DFT results

Formula; Space group; Functional; Result
ZnSc2S4; Fd-3m; DFT-HSE06; volume 20.7 Å³ per atom
Bi3CsO5; R3m, No. 160; DFT-r2SCAN; "electronic permittivity 3.09; lowest optical vibration at Γ -162 cm⁻¹; highest vibration at Γ, with the longitudinal shift 579 cm⁻¹"
Cl4I2Sn; Pca21, No. 29; r²SCAN+rVV10; magnetic moment 0.00 μB per atom
LiSb2Tl; P4/mmm, No. 123; r²SCAN+rVV10, from the optical spectrum; plasma energy of the free electrons 7.15 eV
BaO3Po; R3c, No. 161; DFT-HSE06; calculated band gap 3.36 eV
BiBrSe; Pmn21, No. 31; r²SCAN+rVV10; magnetic moment 0.00 μB per atom
stannite-type Cu2MnSe4Sn; -; r²SCAN, averaged at 300 K; mean hole mass 1.03 mₑ
CuK3O8W2; P-1, No. 2; DFT-r2SCAN; magnetic moment 0.00 μB per atom
α-AlCaF5; C2/c, No. 15; DFT-r2SCAN; "density 2.94 g/cm³; energy above competing phases 5 meV/atom; cohesive energy 5.46 eV/atom"
BF7RbSb; P213, No. 198; DFT-r2SCAN; volume 16.6 Å³ per atom
LiRhS2; R-3m, No. 166; DFT-r2SCAN; volume 15.9 Å³ per atom
HgLi2Na6; P4/nmm, No. 129; DFT-r2SCAN; formation energy -0.09 eV per atom
LiCdF3; R3c; DFT-r2SCAN; magnetic moment 0.00 μB per atom
ilmenite CdTiO3; R-3; DFT-r2SCAN; "electronic permittivity 5.18; lowest optical vibration at Γ 115 cm⁻¹; highest vibration at Γ, with the longitudinal shift 744 cm⁻¹"
FNaO2Te; Pnma, No. 62; DFT-r2SCAN; formation energy -1.70 eV per atom
BCaIr; Cmce, No. 64; DFT-PBE; volume 18.2 Å³ per atom
TaMo2; I4/mmm; phonons alone in PBEsol, at 300 K; mean free path of electrons at 300 K 23.6 nm
CrSeBr; I41md; r²SCAN+rVV10; "density 5.09 g/cm³; energy above competing phases 7 meV/atom; cohesive energy 3.59 eV/atom"
CaI2Li2Te; R3m, No. 160; r²SCAN+rVV10 with independent particles and HSE06's gap, at long wavelengths; "long-wave birefringence by independent particles 0.012; long-wave refractive index by independent particles 2.02"
B4TiW; P6/mmm, No. 191; DFT-r2SCAN; volume 8.6 Å³ per atom
S2SeZn; Ama2, No. 40; DFT-r2SCAN; "electronic permittivity 6.82; lowest optical vibration at Γ 39 cm⁻¹; highest vibration at Γ, with the longitudinal shift 374 cm⁻¹; polar coupling factor 1/ε∞ − 1/ε0 0.0430"
ScTe4Th2; C2/m, No. 12; r²SCAN+rVV10; calculated band gap 0.00 eV
Ca4H3I2P; R-3m, No. 166; DFT-r2SCAN; magnetic moment 0.00 μB per atom
GeI2La2; R-3m, No. 166; r²SCAN+D4; "lattice thermal conductivity in r2SCAN with dispersion forces at 300 K in the best direction 4.6 W/(m K); share of the heat-carrying phonons' scattering that is by four-phonon collisions at 300 K by the Boltzmann equation in r2SCAN 10 %"